DFT results

crystal  case  theory  remark  interatomic distance between bonded Zn and C atoms [Å]  shortest Zn–Ag_surf bond distance [Å]  maximum bond length r$_{max}$(Zn–Ag_surf) [Å]  z coordinate relative to the highest non-hydrogen atom of the slab without adsorbate [Å]
pristine Ag(111)  Zn atom (in C2H5Zn; bonded to C, and to 3 Ag of the surface) of the adsorbed product of the step ZnEt2 → ZnEt* + Et*, surface coverage 0.87 nm⁻²  r2SCAN+rVV10  the product may have lower forms  1.96  2.62  2.65  2.0